Calculated properties

DFT (PBE) run on InGaPAs (space group P3m1) finished: mean atomic volume = 25 Å^3/atom
DFT (PBEsol) run on theta-alumina (space group C2/m), +1% [001] uniaxial strain finished: hole conductivity effective mass (directional harmonic mean) = 4.104 m_0, E(ε) − E(0) = 0.748 meV per atom, axial stress under uniaxial loading (tensile positive) = 2.714 GPa
r2SCAN meta-GGA run on L10 iron palladium, FM ordering (remark: doubtful: it includes the strain energy of another functional's geometry) finished: formation energy from the elements = -0.1 eV atom⁻¹
r2SCAN meta-GGA run on MnFeCo₂ (space group P4mm), +1% [100] uniaxial strain finished: density of states N(E) averaged over approximately EF ± 0.2 eV = 0.705 states/eV per atom, average vF = 3.395 10⁵ m/s, spin polarization ratio near the Fermi energy = -36.70 %, maximum local spin moment = 3.029 Bohr magnetons
DFT (PBE) run on HfNbO4 (space group P-4m2), -3.6% uniaxial strain along [110] finished: unit-cell parameter a = 3.541 Å, lattice constant c = 5.192 Å, density = 8.568 g/cc, average nearest-neighbour interatomic distance = 2.037 Å, distance from hafnium to the closest atom in its first coordination shell = 2.046 Å, longest center-to-vertex distance in the Hf coordination polyhedron = 2.046 Å
DFT (PBE) run on Ti₃Mn₃Sn₂ (space group P-6m2), +1% strain along the [0001] axis, no transverse cell relaxation (remark: doubtful) finished: magnetic moment = 0.7 μ_B/atom
MACE-MPA-0 (machine-learned potential) run on FeCoB₂ (space group Pmc2₁), +2.4% [001] uniaxial strain finished: mean atomic volume = 8 Å^3/atom
DFT (PBEsol) run on InSbSe₃ (space group R3m), at a pressure of 2 GPa finished: (V − V0)/V0 = -3.111 %